Computed values

Within the mean of r2SCAN and BEEF-vdW, O/Ag(111) (ε = +3%) is found to have an adsorption energy of oxygen at a coverage of 1/4 ML of -0.50 eV, a differential O adsorption energy from 1/4 to 1/2 ML of 0.46 eV, an incremental adsorption energy of O from 1/2 to 1 ML coverage of 1.46 eV, a work function shift at 1/4 ML coverage of 1.15 eV, an ω_⊥ of adsorbed O at θ = 1/4 ML of 327 cm⁻¹ and an energy of interchanging the first and second layers of the O-covered surface of 0.00 eV per atom. the C-doped Mo Σ3(112) grain boundary (interstitial site 1) was studied in r2SCAN (VASP, on a learned potential's structure, cutoff ev: 450, mesh ang: 32, semicore: True), where its per-defect segregation energy equals -1.51 eV and its grain boundary formation energy equals -1.27 J/m2. Within r2SCAN (our DFT code, unrelaxed, k points: 2), the boron dopant replacing silicon at site 2 of atomic plane 3 (coordinated by 4 Si) at the interface between silicon and amorphous Ti0.50Si0.50, sample 26 is found to have an E_seg relative to the bulk of -0.96 eV and a change in n-type Schottky barrier height of 0.303 eV. Within r2SCAN meta-GGA, a Σ11(332) grain boundary in Mo with C in hole 3 and O for its roomy atom and O for its tight atom is found to have an excess volume per unit area of 1.10 Å and a specific resistance γ_R of 1.686 fΩ m².